DFT results

| formula | symmetry | case | functional | remark | result |
|---|---|---|---|---|---|
| the aqueous cleavage of the In-As bond of In(OH)2(H2O)-AsH2 (a cluster model of InAs) by water | - | 4 further explicit waters, in pure water, hydrolysis | ωB97M-V/C-PCM//B3LYP-D4 | this method missed its lab check; the metal has fewer neighbors than in many solids, so may react far more easily than its film; the metal may hold too few waters; ωB97M-V's barriers on metals are below measured ones | Gibbs energy barrier at 25 °C (largest rise from the reactants or any minimum reached first) 119.4 kJ/mol; log10 of the Eyring rate per bond in s⁻¹ (25 °C, in pure water) -8.1 |
| rutile GeO2 | P42/mnm | Pt on Ge's site | HSE | - | distance from the Pt atom to its nearest neighbour, O (charge +1) 1.91 Å; displacement of the Pt atom from the lattice site (charge +1) 0.01 Å; distance from the Pt atom to its nearest neighbour, O (charge 0) 1.96 Å; displacement of the Pt atom from the lattice site (charge 0) 0.01 Å |
| a-GaZnO (Ga:Zn = 1:1) | - | Ga atom (bonded to 4 O; 2.84 Å from the defect) at an O vacancy (charge 0; the missing O was bonded to 1 Ga and 2 Zn; nearest metals Ga at 1.5 Å, Zn at 1.8 Å, Zn at 2.1 Å, Ga at 2.8 Å and Ga at 3.3 Å) | HSE06 on r²SCAN geometries | such values missed their lab check; a learned potential made the glass | quadrupole coupling C_Q of ⁷¹Ga 23.9 MHz |
| solid C12H36ClN2SbSi4 (SMILES C[Si](C)(C)[N]([Sb]([Cl])[N]([Si](C)(C)C)[Si](C)(C)C)[Si](C)(C)C) | - | molecular crystal, sp. gr. P21/c, Z(primitive) = 4 | rev-vdW-DF2 | this method missed its lab check on differences between like compounds; this functional's sublimation energies depend on the pseudopotentials | static sublimation energy (no vibrations) 125.9 kJ/mol; sublimation enthalpy at 298 K (estimated as the static energy minus 2RT) 120.9 kJ/mol; energy to separate the crystal into unrelaxed molecules 133.6 kJ/mol; energy change of a free molecule on relaxing from its shape in the crystal -7.7 kJ/mol |